When Ni substituting for In in rock-salt InAs [Fm-3m] (1 in 16) is calculated with TM (remark: doubtful: it includes the strain energy of another functional's geometry), the substitution energy E_sub is 0.20 eV. When neutral v_Be (site 2 of 3) in Be₃HgZn₂Te₆ [P3m1] (36-atom supercell) is calculated with DFT (r2SCAN) (remark: doubtful: the moment doesn't fit the electron count, so bands are partly filled on this k-mesh), the total spin magnetic moment of the cell is 0.657 Bohr magnetons and the largest single-site spin moment (m_max) is 0.082 Bohr magnetons. We ran DFT (r2SCAN) on Ca₄Zn₂N₂BiSb [I4/mmm] and found that its average DOS within approximately ±0.4 eV of the Fermi level is 0.113 states/eV per atom and its mixing energy relative to Ca₂ZnNSb and Ca₂ZnNBi in the P4/mmm structure is 0.647 meV/atom. When the (101) surface of MgSc4Al5 [P4/mmm] (6.2 Å film) is calculated with hybrid DFT (HSE06), the work function φ is 3.76 eV. When Cl substituting for Se in LaPd4Se2 [P42/mnm] (1 in 8) is calculated with SCAN, the average DOS within approximately ±0.4 eV of the Fermi level is 0.380 states/eV per atom. We ran hybrid DFT (HSE06) on Be_Si in epsilon-FeSi-type NiSi (Be doping level: 6.25%) and found that its average DOS within approximately ±0.4 eV of the Fermi level is 0.212 states/eV per atom. When Si_Ga in Zr₂Pt₂GaBi [I4̄2d] (site fraction 1/4) is calculated with DFT-PBEsol, the substitution energy E_sub is 0.57 eV. When the (101) surface of YScCu [P4/nmm] (film 11.1 angstroms in thickness) is calculated with r2SCAN+SOC (remark: doubtful: it includes the strain energy of another functional's geometry), the surface energy γ is 1.31 J/m^2. When a neutral F interstitial in Cd2Sn3ZnO6 [Cm] (24-atom cell) is calculated with DFT (LDA), the theoretical largest eigenvalue gap in the neighborhood of the Fermi level is 0.756 eV and the theoretical highest occupied to lowest unoccupied eigenvalue gap is 0.000 eV. We ran r2SCAN+SOC on In_Cd (next to 2 S and 2 Se) in Cd₅ZnS₄Se₂ [Pmm2] (site fraction 1/20) (remark: doubtful: it includes the strain energy of another functional's geometry) and found that its substitution energy E_sub is 0.95 eV. We ran DFT-PBEsol on Pd₃PtSi₈ [C2/m] and found that its mean atomic volume is 15.6 A^3/atom. We ran hybrid DFT (HSE06) on the (100) surface of Si₂CGe [Fmm2] (film 5.2 angstroms in thickness) and found that its IP is 5.23 eV.